First-principles data

Q: What does DFT (r2SCAN) give for the YMnSi(102) surface (space group #129) (Si termination above Y and Mn)?
A: The E$_{surf}$ is 1.70 J m-2.

Task: estimate the r2SCAN+U result for the gamma-cobalt metavanadate(110) surface (space group #2) (O termination above a half-occupied layer of O, O, V and V$_{2}$O$_{2}$).
Answer: E$_{surf}$ 0.51 J m-2